Calculated properties

When a Ni(i) center in hexagonal gallium nitride (charge +2, spin 1, about C3v symmetry, nucleus: Ga with 4 N at 1.93 to 2.01 Å, 3.93 Å from the atom with the most spin, mean of 3 alike) is calculated with PBEsol on HSE06 geometries (remark: the isotropic part lacks core polarization), the isotropic ⁶⁹Ga hyperfine coupling a is 9.67 MHz and the axial ⁶⁹Ga hyperfine coupling b (A∥ = a + 2b) is 2.11 MHz.